crystal & symmetry & case & functional & remark & result \\
\hline
interstitial H near the interface of HfO2/SiO2 on Si(001) (model 2) & - & 0.6 Å into the Si from interface 4, the lower (001) face of Si against SiO2, bonded to 1 O at charge +1, bonded to 1 Hf + 1 Si at charge -1 & HSE & one site in one model; its depth differs with its charge & total spin magnetic moment (q = +1) 0.00 μB; minimum bond length at the H atom (H–O bond), charge state +1 0.969 Å; IAO charge on the hydrogen atom (q = +1) 0.43 e \\
reaction NiCp2* → Ni(Cp)* + (Cp)* on Ni/Si-terminated NiSi(111) precovered with 7.8 Ni per nm² & - & 1.54 nm² cell & optB88-vdW//rev-vdW-DF2 & the same calculation in rev-vdW-DF2 missed its lab check on clean surfaces' barriers; it binds differently on the clean surface; the clean surface's value is doubtful & transition-state destabilization relative to the clean surface, both energies referenced to the gas (positive = less stable) -2.65 eV \\
bare monoclinic HfO2(-111) & - & O atom (bonded to C, and to Hf of the surface) of intact adsorbed acetone, coverage 0.76 per nm² & HSE06 ΔSCF on r²SCAN+rVV10 geometries & its lab check passed, but had no case like this; a bond of the surface opens & BE(O 1s) relative to E_vac of the surface prior to adsorption (single-line experimental calibration) 535.80 eV; oxygen 1s core-electron binding energy shift (ΔCEBE) from the same level in the substrate 0.31 eV \\
formation of RhH(SiCl3)Cl3 from RhCl3 and SiHCl3 by gas-phase oxidative addition & - & - & r²SCAN-D4//ωB97X-D3(BJ) & the same calculation in ωB97M-V missed its lab check on transition metals' reaction enthalpies; a ground state's spin is unsure; a species has a lower, rearranged form; the bond is only partly broken in the product & H(products) − H(reactants) at 298 K -76.3 kJ/mol \\
cubic Al2 Pt1 & Fm-3m, cubic & free-standing wire, 0.76 nm across and running along [110],, 11 atoms per repeat, as Al7Pt4 & RPBE on rescaled r²SCAN geometries & run without spin, though it may be magnetic & Fermi-level DOS per atom 0.990 states/(eV atom) \\
amorphous In-Ga oxide (In:Ga = 1:1) & - & O atom (bonded to 2 In and 1 Ga; 3.48 Å from the defect) at interstitial H (charge -1; as H on metal; nearest metals Ga at 1.8 Å, In at 1.9 Å, In at 3.0 Å, In at 3.6 Å and In at 3.7 Å) & r²SCAN & not checked against measurements; a learned potential made the glass; usually not the lowest form at this charge; includes a lasting rearrangement of the glass; without the cell's charged background, about 0.2 eV higher per unit of positive charge; with the core hole its sign may differ & O 1s XPS binding energy shift (initial-state approximation) referenced to the mean of all O sites in the defect-free film -0.84 eV; initial-state chemical shift of the O 1s XPS binding energy from the same atom's defect-free value -0.10 eV \\
rock-salt MgO & - & B–Sc complex (B_Mg–Sc_Mg), charge +1, spin 1/2, about Cs symmetry, nucleus: O with 6 Mg at 2.09 to 2.12 Å, 2.99 Å from the atom with the most spin & HSE & - & ¹⁷O A-tensor eigenvalue of smallest magnitude -6.75 MHz; intermediate-magnitude principal value of the ¹⁷O hyperfine tensor -6.76 MHz; oxygen-17 hyperfine interaction tensor eigenvalue farthest from zero -7.83 MHz; core spin-polarisation contribution to A_iso(¹⁷O) -0.14 MHz \\
single Si vacancy at the Si-terminated C11b-WSi2(112) surface & - & top atoms shifted to the lowest form found in the cut's own cell & RPBE + transition-state theory with r²SCAN vibrations & the same calculation in r2SCAN missed its lab check on pure metals' adatoms; may depend on the cell's size; this form of the face wouldn't be stable in equilibrium; may not be converged with the cell's size & common logarithm of the surface mass-transport product δD (cm³/s) across [11-1] in stoichiometric material at 100 °C -24.1; common logarithm of the surface mass-transport product δD (cm³/s) across [11-1] in stoichiometric material at 300 °C -19.2; common logarithm of the surface mass-transport product δD (cm³/s) across [11-1] in stoichiometric material at 400 °C -17.8 \\
a-In-Ga-O (cation ratio In:Ga = 2:1) & - & O atom (bonded to 1 In and 2 Ga; 2.75 Å from the defect) at an O vacancy holding one H (charge +1; as H on metal; the missing O was bonded to 1 In and 2 Ga; nearest metals Ga at 1.8 Å, Ga at 2.0 Å, In at 2.6 Å, In at 3.3 Å and In at 3.3 Å) & r²SCAN & not checked against measurements; a learned potential made the glass; without the cell's charged background, about 0.2 eV higher per unit of positive charge; with the core hole its sign may differ & O 1s XPS binding energy shift (initial-state approximation) referenced to the mean of all O sites in the defect-free film -0.22 eV; initial-state chemical shift of the O 1s XPS binding energy from the same atom's defect-free value 0.05 eV \\
CH3CH2OH(ad) → CH2CH2OH(ad) + H(ad) on Cp/Rh(111) (Cp precoverage 1.9 × 10¹⁴ cm⁻²) & - & 1.57 nm² cell & optB88-vdW//rev-vdW-DF2 & the same calculation in rev-vdW-DF2 missed its lab check on clean surfaces' barriers; any barrier to entering the layer is left out & TS energy vs. gas-phase reactant 0.11 eV \\
pristine Si(100) in the p(2×2) buckled-dimer reconstruction after an uptake of 6.8 Br atoms nm⁻² & - & recoil ejection of SiBr from the surface, kick along the outward normal to the group SiBr as a whole, which has 3 Si-Si bonds to the surface and whose Si lies 2.10 Å below the highest atom, 1.18 nm² cell at 0 K & RPBE on r²SCAN geometries & the same calculation in r2SCAN missed its lab check on differences between elements' cohesive energies & unrelaxed removal energy of neutral SiBr (all atoms fixed) 5.21 eV \\
bare monoclinic WO3(001) & - & ordered monolayer of the carboxylic acid C8H8O2 (R-COOH → RCOO* + H*, R = benzyl, H* on a surface anion), 3.69 molecules per nm², 2 per cell & r²SCAN+rVV10 on rev-vdW-DF2 geometries & this kind of calculation missed its lab check; such changes were mostly too negative; protons moved, so the layer isn't quite the equation's product & coating-induced work function change Δφ from the vacuum level shift under flat-band conditions -2.12 eV \\
monoclinic ZrO2 & P21/c, monoclinic & O–O complex (O_i–O_i), charge -2, C1 symmetry, atom: one of the defect's two O, with 1 O and 4 Zr as neighbours & r²SCAN & - & highest single-atom vibrational wavenumber with all other atoms frozen 716 cm⁻¹; ν̃_E (intermediate-stiffness axis, all other atoms fixed) 571 cm⁻¹; ν̃_E (softest axis, all other atoms fixed) 357 cm⁻¹ \\
amorphous SiOₓ with x = 1.5 (modelled as Si44O66) & - & one HF molecule, at one cell's lowest site, centred 2.68 Å from the nearest atom of the undisturbed glass, closest contact H to O 1.73 Å & r²SCAN+rVV10 & not checked against measurements; the glass is a bond-switching model & solution energy E_sol (gas-phase reference, negative = bound) -0.58 eV; change in zero-point energy on dissolution 0.07 eV \\
aqueous-phase rupture of the Si–O linkage by H2O in tin silicate modeled as the cluster SiF3-OSn(OH)3 & - & 3 further explicit waters, in pure water, associative path & ωB97M-V/C-PCM//B3LYP-D4 & this method missed its lab check; in ωB97M-V/SMD it lies below a neighboring minimum, so is no barrier from that side; includes the metal's uptake of water; the metal may hold too few waters; forms with a further bridge, which can be much lower, were left out & Gibbs energy ΔG of transition state 2 (transfer of hydrogen) relative to the infinitely separated reactants at 25 °C -32.7 kJ/mol \\
bare (001) surface of C54-TiSi2 & - & Zr atom (in C9H17N2Zr; bonded to 2 N and 5 C, and to 2 Si and Ti of the surface) of reacted ZrCp(NMe2)3 (split into C9H17N2Zr (on Si and Ti) and C2H6N (on Ti)), coverage 0.64 per nm² & r²SCAN on r²SCAN+rVV10 geometries & the thin slab distorts; the surface is metastable, as it has a lower form; other products may be lower & Bader charge on Zr in the ground state 2.01 e; Bader charge of Zr with the core hole (hole charge included) 1.64 e; number of electrons gained by the adsorbate on core-hole formation from Bader analysis, which overestimates the charge transfer 1.12 \\
Nb2O5 (amorphous) & - & one Kr atom, at one cell's bottleneck, in a ring of 7 Nb and 7 O atoms, centred 1.97 Å from the nearest atom of the undisturbed glass, closest contact Kr to O 2.72 Å & PBE0-D3(BJ) on r²SCAN+rVV10 geometries & not checked against measurements; a learned potential made the glass; bonds of the glass change & percolation barrier for permeation through the glass, measured from the free gas 3.15 eV; migration energy Em (deepest site to the peak of the lowest-barrier path across the glass) 2.56 eV \\
amorphous Si3N4 surface bearing 4.3 fluorine atoms and 4.3 NH groups per square nanometer & - & etch step (*N)2SiF2 + H(g) → (*N)SiF2• + *NH (H• breaking the Si-N back bond, from the N side; once the site has reacted with 1 HF), at a site with one Si that starts bonded to F at 1.58, F at 1.58, N at 1.72 and N at 1.74 Å, whose 1.74 Å bond breaks, 1.16 nm² cell & HSE06-D3(BJ)//r²SCAN+rVV10 & this method missed its lab check on barriers; a lower path may exist; its edge-sharing tetrahedra may be unusually reactive; one patch of a glass that a learned potential made; one site of one small amorphous model; semilocal DFT tends to lower or remove radicals' barriers; the surface is metastable, as it has a lower form & activation barrier relative to the adsorbed reactants 1.41 eV; ΔETS vs. isolated reactants 1.34 eV; backward activation energy Ea,b 1.71 eV; overall activation energy (maximum energy increase from any state to any subsequent state) 1.41 eV \\
intermediate species in the vapor-phase ligand exchange of Zr(C2H5)Cl3 with Zn(C2H5)2 producing Zr(C2H5)2Cl2 and Zn(C2H5)Cl & - & singlet, with both the old and the new bonds, off the path & r²SCAN-D4//ωB97X-D3(BJ) & not checked against measurements & H_rel (298 K, separated reactants as zero) -42.2 kJ/mol \\
gaseous HfEt & - & name: ethylhafnium & binary-encounter-Bethe (BEB) theory on G0W0 levels//ωB97X-D3(BJ) & not checked against measurements & total cross section for ionization by electron impact at 50 eV 13.7 Å²; total cross section for ionization by electron impact at 70 eV 13.5 Å²; total cross section for ionization by electron impact at 100 eV 12.5 Å²; total cross section for ionization by electron impact at 200 eV 9.37 Å²; total cross section for ionization by electron impact at 500 eV 5.29 Å²; total cross section for ionization by electron impact at 1000 eV 3.16 Å² \\
tetragonal ordered Mg0.5Zn0.5Se & P-4m2, tetragonal & substitutional P impurity at the Mg site (P_Mg), an ordered alloy & HSE & - & emission FWHM at 300 K for hole capture in charge state 0 0.52 eV \\
single oxygen vacancy near the interface between (100)-oriented orthorhombic Hf0.5Zr0.5O2 and the amorphous Al2O3 beneath it & - & 0.1 Å into the amorphous Al2O3 from interface 2, at a site bonded to 2 Al + 1 Hf + 1 Zr & HISS & one site in one model; the glass itself may hold the carrier; a broken-symmetry spin state; the same calculation in HSE06 missed its lab check & CTL (-1/-2) relative to the o-Hf0.5Zr0.5O2 VBM 6.13 eV \\
protolytic elimination of CH4 from BCl2CH3 + HCl to form BCl3 in the gas phase & - & - & transition-state theory with Eckart tunneling on r²SCAN-D4//ωB97X-D3(BJ) & the same calculation in ωB97M-V missed its lab check on rates & log10 k at 100 °C (high-pressure limit, k in cm³ molecule⁻¹ s⁻¹) -29.0; log10 k at 200 °C (high-pressure limit, k in cm³ molecule⁻¹ s⁻¹) -25.7; log10 k at 300 °C (high-pressure limit, k in cm³ molecule⁻¹ s⁻¹) -23.5; log10 k at 400 °C (high-pressure limit, k in cm³ molecule⁻¹ s⁻¹) -21.9 \\
an O vacancy with added H near the interface of monoclinic HfO2(001) on amorphous SiO2 & - & 0.2 Å into the monoclinic HfO2 from interface 1 & HISS & one site in one model; a metastable level in HSE06; the passivant doesn't stay bonded at the defect; includes a wider rearrangement of the stack; its depth differs with its charge; the same calculation in HSE06 missed its lab check & +3/+2 transition energy with respect to the valence-band top of monoclinic HfO2 5.37 eV \\